Calculated properties

When a Ga atom (bonded to 4 O; 3.05 Å from the defect) at interstitial H (charge -1; as H on metal; nearest metals Ga at 1.6 Å, Ga at 1.9 Å, Ga at 2.6 Å, Ga at 2.9 Å and Ga at 3.0 Å) in amorphous indium gallium oxide with an atomic In:Ga ratio of 1:5 is calculated with HSE06 on r2SCAN geometries (remark: such values missed their lab check; a learned potential made the glass; usually not the lowest form at this charge), the quadrupole coupling C_Q of ⁷¹Ga is 17.5 MHz.

We ran r2SCAN on W in place of Ti at the coincidence-lattice heterointerface of C54 TiSi₂(001) and Si-terminated 3C-SiC(111) (solute density one per 0.59 nm², 3:7 coincidence cell, 10.7° rotation, SiC strained by 1.6% and 1%, cell setting with a shortest and c longest) (remark: not checked against measurements; an idealized interface, with no sites tried inside the SiC) and found that its free-surface segregation energy from a substitutional site in bulk TiSi2 (negative if bound) (solute on the TiSi2 fracture surface) is 0.19 eV.

When cadmium diffusion by exchange with a vacancy in hafnium nitride HfN (Fm-3m, #225) (occupying the N lattice site, associated with a missing N atom) is calculated with r2SCAN, the Bader charge of Cd (in the lowest state) is -1.43 e, the magnetic moment of Cd (in the lowest state) is 0 μB, the relaxation volume (in the lowest state) is 18.1 Å³, the shortest Cd-Hf distance (in the lowest state) is 2.50 Å and the shortest Cd-N distance (in the lowest state) is 3.22 Å.

When the complex formed by substitutional boron and substitutional tellurium (BSi–TeSi) in Si (charge 0, spin 1/2, about Cs symmetry, nucleus: B with 3 Si at 2.07 Å and 1 Te at 2.40 Å, part of the defect, 4.24 Å from the atom with the most spin) is calculated with HSE06 (remark: the cell is far too small for this state; sensitive to the k-mesh; in a test radical the isotropic part was over 25% off the all-electron value), the isotropic ¹¹B hyperfine coupling a is 2.24 MHz and the axial ¹¹B hyperfine coupling b (A∥ = a + 2b) is 2.50 MHz.

We ran ωB97M-V/C-PCM//B3LYP-D4 on the aqueous-phase hydrolysis of the Ge-O linkage by H₃O⁺ in the Ge(OH)₃-OGe(OH)₃ cluster representing GeO₂ (plus 4 explicit H2O, etchant conc. 1 M, proceeding associatively) (remark: this method missed its lab check; probably too high, as the hydronium must stay beside the bond) and found that its Gibbs energy of the product complex relative to the separated reactants (25 °C) is 47.5 kJ/mol.

When Cl on O's site next to interstitial O in monoclinic ZrO2 (P21/c) (charge -2, spin 1/2, on the O site with 3 Zr at a mean 2.09 Å, about C1 symmetry, nucleus: Zr with 7 O at 2.05 to 2.21 Å, 3.38 Å from the atom with the most spin) is calculated with DD-PBE0 on HSE06 geometries (remark: hardly checked against measurements for such a metal; the orbital term is left out, and may be large; the isotropic part lacks core polarization), the axial ⁹¹Zr hyperfine coupling b (A∥ = a + 2b) is 0.65 MHz.

We ran PBE0-D3(BJ)//ωB97X-D3(BJ) on the prereaction complex for the ligand exchange HfH₃I(g) + SiH₄(g) → HfH₄(g) + SiH₃I(g) (spin multiplicity 1) (remark: not checked against measurements) and found that its enthalpy at 298 K relative to the separated reactants is -39.6 kJ/mol.

When the reaction Ru(CH2CHCHCH2)(CO)3(g) + 3/8 (CH3)3CNH2(g) → Ru(s) + 11/8 CH2CHCHCH2(g) + 3/8 CH3CCH(g) + 3/2 CO2(g) + 3/8 HCN(g) is calculated with CCSD(T) with measured sublimation enthalpies, the reaction enthalpy at 298 K is 1.36 eV.

When the reaction Si-N + H2 → Si-H + H-N of one molecule with one Si-N bond in hydrogenated amorphous silicon carbonitride (a-SiCN:H, 21 at.% H, Si₄₆N₃₂C₂₆H₂₈ cell) (one typical site, r(Si–N) = 1.74 Å, CN of attacked Si = 2 N + 2 C, CN of leaving N = 3 Si, θ(Si–N–Si) = 90°, 129° from the reacting bond) is calculated with r2SCAN+rVV10 (remark: the glass is a bond-switching model; other bonds change too; this glass's gap and easiest reactions may be those of defects; the attacked bond doesn't fully break), the zero-point correction to the reaction energy (from the free gas and the empty glass) is 0.30 eV.

We ran ωB97M-V/C-PCM//B3LYP-D4 with no outer waters on aqueous [Sb(OH)₆]⁻ + C₆H₈O₇ ⇌ [Sb(C₆H₅O₇)(OH)₃]⁻ + 3 H₂O (ligand, in any protonation state: citrate) (remark: not checked against measurements, and ωB97M-V/SMD's mean absolute error on binding constants is 9.3 log units) and found that its log10 of the equilibrium constant at 25 °C is 12.1.

When SiHCl₃* → SiCl₃* + H* on Cl-precovered Co/Si-terminated CoSi(100) (8.5 Cl/nm²) (slab area 1.17 × 10⁻¹⁴ cm² per cell) is calculated with harmonic transition-state theory on r2SCAN+rVV10//rev-vdW-DF2 (remark: the same calculation in rev-vdW-DF2 missed its lab check on clean surfaces' barriers; the surface itself rearranges; the layer rearranges into a higher form than its reference, and a lower one may exist; the slab's lower magnetic state isn't used; may be too fast, as any rise to the separated fragments isn't counted), the log10 of the forward rate constant in s⁻¹ (200 °C) is -7.2, the log10 of the forward rate constant in s⁻¹ (300 °C) is -3.9 and the log10 of the forward rate constant in s⁻¹ (400 °C) is -1.5.

When the N(CH₃)₂-elimination step of adsorbed Mo((CH₃)₃CN)2(N(CH₃)₂)2 on Mo(110) at an Al areal density of 14.3 nm⁻², yielding Mo((CH₃)₃CN)2(N(CH₃)₂)* and N(CH₃)₂* (slab area 1.75 × 10⁻¹⁴ cm² per cell) is calculated with RPBE//rev-vdW-DF2 (remark: the reactant is unbound in this method, so this means little), the activation barrier from the adsorbed reactant is 0.13 eV.

When a Si atom (bonded to 1 H at 1.55 Å, 1 O at 1.73 Å and 3 Si at 2.41 to 2.46 Å; bonded to the added H; 0.6 Å into the Si from the interface) at interstitial H (charge -1; 0.3 Å into the Si from the interface) in a stack of SiO2 on Si(110) is calculated with r2SCAN ΔSCF on HSE06 geometries (remark: atoms' shifts narrowly missed their lab check; one small model of the interface; the frozen core made Si's shifts 12% too large in test molecules), the core-level Si 2p binding-energy shift (relative to the mean line inside the Si without the defect) is 0.18 eV.

We ran r2SCAN+rVV10 with HSE06 band edges + a hydrogenic model with r2SCAN's band mass on a hafnium atom occupying an antimony lattice site (HfSb) in BiSbTe₃ (P2/m, #10) (chemically ordered alloy, growth conditions giving the lowest formation energy, Δμ(Hf) = -2.5 eV, Δμ(Sb) = 0 eV with respect to elemental Hf and Sb) (remark: an unsure finite-size correction; not checked against measurements) and found that its formation energy with Fermi level at valence band top (charge 0) is 0.80 eV.

We ran r2SCAN+rVV10 on a surface O atom (bonded to 2 Hf, and to O of the adsorbate; accepting an H bond from O; 0.2 Å below the adsorbate-free surface's top heavy atom) beside adsorbed atomic O on hydroxylated m-HfO₂(001) slab with 7.6 bridge-bonded OH per nm² of surface (adsorption density 0.95 nm⁻²) and found that its shortest bond length O-Hf is 2.14 Å, its longest bond length O-Hf is 2.17 Å, its bond length O-O (to the adsorbate) is 1.49 Å and its hydrogen-bond length from H to its acceptor (accepted from O) is 1.81 Å.

When the complex between the products WOCl₄ and HF of the gas-phase WOCl₃F + HCl protolysis (spin multiplicity 1) is calculated with ωB97X-D3(BJ), the H-F distance (bond that the reaction forms) is 0.94 Å and the H-F Mayer bond order (bond that the reaction forms) is 0.91.

When a surface Si atom (bonded to 2 Si and Ge, and to F of the adsorbate; 0.4 Å below the adsorbate-free surface's top heavy atom) beside reacted ClF3 (split into Cl (on Ge) and 3 × F (on Si)) on (100)-oriented Si₀.₅Ge₀.₅ with a bare surface (tilted dimers, p(2×2) superstructure) (adsorption density 0.82 nm⁻²) is calculated with r2SCAN ΔSCF on r2SCAN+rVV10 geometries (remark: one random arrangement of the alloy; other products may be lower), the core-level Si 2p3/2 binding energy (from the vacuum level of the adsorbate-free surface, calibrated to one measured line) is 104.80 eV, the core-level Si 2p3/2 binding-energy shift (relative to the substrate's own line) is 0.59 eV, the initial-state part of the Si 2p3/2 shift (relative to the substrate's own line) is 0.24 eV and the final-state (screening) part of the Si 2p3/2 shift (relative to the substrate's own line) is 0.35 eV.

When an O atom (bonded to 2 In and 2 Ga; to 1 In and 2 Ga without the defect; 3.02 Å from the defect) at an O vacancy (charge +2; the missing O was bonded to 1 In and 2 Ga; nearest metals Ga at 1.9 Å, Ga at 2.3 Å, In at 2.5 Å, In at 3.0 Å and Ga at 3.2 Å) in amorphous phase of In-Ga-Zn-O with 2:3:1 cation stoichiometry is calculated with HSE06 on r2SCAN geometries (remark: such values missed their lab check; a learned potential made the glass), the quadrupole coupling C_Q of ¹⁷O is -2.63 MHz.

When an O atom (neighbours Ga at 1.92 Å (which has 5 O), In at 2.06 Å (4 O), Zn at 2.07 Å (4 O), Zn at 2.08 Å (4 O); 3.68 Å from the defect) at an O vacancy holding one H (charge 0; as H on metal; the missing O was bonded to 3 In and 1 Zn; nearest metals In at 2.0 Å, In at 2.1 Å, In at 2.4 Å, Zn at 2.5 Å and Zn at 3.5 Å) in amorphous In-Ga-Zn oxide (In:Ga:Zn = 2:1:1) is calculated with LAK on r2SCAN geometries (remark: a learned potential made the glass; it may ionize in a larger cell; this form is never the stable one in HSE06), the net s spin on the atom (in its PAW sphere) is 0.005 electrons and the net p spin on the atom (in its PAW sphere) is 0.052 electrons.

We ran r2SCAN+rVV10 on monoclinic HfO₂, space group P21/c, doped with lanthanum (6.25% of cation sites) and containing 1.56% compensating oxygen vacancies (Hf₃₀La₂O₆₃ SQS supercell, one configuration, matched to the polar phase's (001) plane at +3% biaxial strain, own lowest-energy orientation) and found that its mean in-plane stress (positive if tensile) is 3.3 GPa.

We ran optB88-vdW//rev-vdW-DF2 on HCl(ads) on NiSi₂(111) with Si termination and a precoverage of 10.4 Si/nm² (slab area 1.15 × 10⁻¹⁴ cm² per cell) (remark: the same calculation in rev-vdW-DF2 missed its lab check on clean surfaces) and found that its adsorption energy (negative if bound) is -0.45 eV and its change in adsorption energy from the clean surface (positive if weaker) is -0.22 eV.

When an O atom (bonded to 1 In and 3 Zn; 3.39 Å from the defect) at an O vacancy (charge +2; the missing O was bonded to 2 In and 2 Zn; nearest metals In at 2.4 Å, In at 2.4 Å, Zn at 2.6 Å, Zn at 3.4 Å and Zn at 3.5 Å) in amorphous In-Ga-Zn oxide (In:Ga:Zn = 2:1:3) is calculated with r2SCAN (remark: not checked against measurements; a learned potential made the glass; without the cell's charged background, about 0.2 eV higher per unit of positive charge; with the core hole its sign may differ), the initial-state O 1s binding-energy shift (relative to its element's mean in the defect-free film) is 0.40 eV and the initial-state O 1s binding-energy shift (relative to the same atom without the defect) is 0.25 eV.

When the band of the rock of CH3 bonded to C (mixed with the twist of CH2 bonded to C and Ir; the 3rd highest in wavenumber of 3 such; one mode per cell) at the reacting site after the step ZnEt* → Zn* + Et* (earlier: ZnEt2 dissociates at its bond to Et) on bare iridium (111) substrate (computational cell 1.0 nm² in area) is calculated with PBEsol (remark: not checked against measurements; the product may have lower forms), the infrared intensity (per cell, field normal to the surface) is 0.0 km/mol.

When one Pb atom on free-standing monolayer 1H-WSe2 with two neighbouring Se vacancies in the upper face is calculated with rev-vdW-DF2 on r2SCAN+rVV10 geometries (remark: the same calculation in r2SCAN+rVV10 missed its lab check), the binding energy (at its deepest site, against the free atom, positive if bound) is 3.05 eV, the energy relative to the free atom (at the transition state for passing through) is 2.68 eV, the energy relative to an adatom on the pristine sheet (at its deepest site) is -2.11 eV and the energy relative to an adatom on the pristine sheet (at the transition state for passing through) is 3.62 eV.

When the elementary step C₂H₂* → CHC* + H* on the Si-terminated ZrSi₂(021) surface, axes c < a < b is calculated with harmonic transition-state theory on rev-vdW-DF2 (remark: this method missed its lab check on barriers), the log10 of the forward rate constant in s⁻¹ (200 °C) is 5.6, the log10 of the forward rate constant in s⁻¹ (300 °C) is 6.9, the log10 of the forward rate constant in s⁻¹ (400 °C) is 7.9, the log10 of the backward rate constant in s⁻¹ (300 °C, per site at unit coverages) is 7.4 and the log10 of the reaction probability per collision from the gas (300 °C) is 0.0.

We ran DD-PBE0 on HSE06 geometries on a silver atom occupying a hafnium lattice site (AgHf) in hafnium zirconium oxide HfZrO₄ (Pc, #7) (ferroelectric orthorhombic phase with alternating (001) planes of Hf and Zr, q = 0, S = 1/2, near-C1 symmetry) and found that its net spin on all the Ag atoms is 0.04 electrons, its net spin on all the Hf atoms is -0.01 electrons, its net spin on all the O atoms is 0.98 electrons and its net spin on all the Zr atoms is -0.02 electrons.

When SiH2(NEt2)2 adsorbed on a free monolayer of WS2 (adsorbed as the whole molecule, 0.72 per square nanometre) is calculated with ωB97M-V//r2SCAN+rVV10 (remark: not checked against measurements), the adsorption energy (negative if bound) is -0.85 eV.

We ran rev-vdW-DF2 on an ordered monolayer of the phosphonic acid C11H26NO3P (R-PO(OH)2 → RPO3H* + ½ H2, R = 11-aminoundecyl) on unmodified NiAl (110) surface (Γ = 3.46 molecules nm⁻², 2/cell) (remark: this kind of calculation missed its lab check; such changes were mostly too negative) and found that its change in work function on coating is -1.86 eV.

When perovskite PbTiO3 with 2 Zr for Ti in 8 formula units (one quasi-random cell, stress-free, space group P4mm, pseudocubic axes a ≤ b ≤ c) is calculated with r2SCAN+rVV10 (remark: not checked against measurements; functionals give different forms of the perovskite cell; includes local shifts around the defects), the mean polar displacement of Ti along a is 0.000 Å, the mean polar displacement of Ti along b is 0.000 Å and the mean polar displacement of Ti along c is 0.367 Å.

We ran HISS on a nickel atom occupying a titanium lattice site (NiTi) in antiferrodistortive SrTiO₃ (M_tot = 1 μ_B at q = -1, M_tot = 2 μ_B at q = -2) (remark: one charge is never the lowest (negative U); a lower electronic state was found; depends on the cell's size; may include a distortion of the host itself; such values missed their lab check) and found that its relaxation energy (charge -1, from the geometry of charge -2) is 1.25 eV, its Huang Rhys factor (charge -1, from the geometry of charge -2) is 31, its effective phonon energy (charge -1, along the -1/-2 configuration coordinate) is 33 meV, its relaxation energy (charge -2, from the geometry of charge -1) is 1.45 eV, its Huang Rhys factor (charge -2, from the geometry of charge -1) is 34 and its effective phonon energy (charge -2, along the -1/-2 configuration coordinate) is 38 meV.

We ran RPBE on V_W on the Si-terminated C11b WSi₂(101) surface (bulk-truncated surface, most stable termination) (remark: the same calculation in r2SCAN missed its lab check on pure metals' adatoms; a lower path may exist; a lower form of the defect may exist; may depend on the cell's size; may not be converged with the cell's size; uses lower magnetic states in which it wasn't relaxed; this ideal face wouldn't be stable in equilibrium) and found that its migration barrier (along [010]) is 2.75 eV, its activation energy of diffusion, formation plus migration (along [010], stoichiometric crystal at 300 °C) is 3.82 eV, its saddle-point energy relative to the unreconstructed defect (along [010]) is 2.75 eV, its migration barrier (across [010]) is 3.58 eV, its activation energy of diffusion, formation plus migration (across [010], stoichiometric crystal at 300 °C) is 4.65 eV and its saddle-point energy relative to the unreconstructed defect (across [010]) is 3.58 eV.

We ran HSE06 on an O-vacancy–2F complex near the interface of an orthorhombic Hf₀.₅Zr₀.₅O₂(100) layer on amorphous Al₂O₃ (0.7 Å into the a-Al₂O₃ from interface 1) (remark: one site in one model) and found that its net spin moment (charge state +2) is 0.00 μB.